Simulation summary

Task: estimate the GGA-PBEsol result for HfNi2Si2 in I4/mmm.
Answer: bulk modulus B_0 191 GPa

Task: estimate the GGA-PBEsol result for rhombohedral antimony (at 0.5 GPa).
Answer: single-crystal elastic constant C44 43.75 GPa, Poisson's ratio (Voigt–Reuss–Hill average) 0.243, polycrystalline P-wave velocity 3.554 km s⁻¹, transverse sound velocity v_t of the polycrystalline aggregate 2.070 km s⁻¹ and Debye temperature from elastic wave velocities 221.4 K
In the lab, Sb (R-3m) at ambient pressure shows a C44 of 39.3 GPa (single crystal, 295 K), a Poisson's ratio of 0.33 (293 K), a transverse speed of sound of 1.73 km/s (293 K) and a Debye temperature of 211 K (low-temperature value). In the lab, Sb (rhombohedral, R-3m) at ambient pressure shows a longitudinal speed of sound of 3140 m/s (293 K).